DFT results

The (101) surface of NiZr2 (#140) (film 6.0 angstroms in thickness) was studied in DFT (PBEsol), where its mean nearest-neighbour distance equals 2.587 Å, its distance between the top and bottom atomic planes of the slab equals 4.516 Å and its smallest interatomic separation equals 2.539 Å. The (111) surface of cuprite-type Ag2O (film 8.2 angstroms in thickness) was studied in DFT (PBEsol), where its mean nearest-neighbour distance equals 2.045 Å, its distance between the top and bottom atomic planes of the slab equals 6.749 Å and its smallest interatomic separation equals 2.017 Å.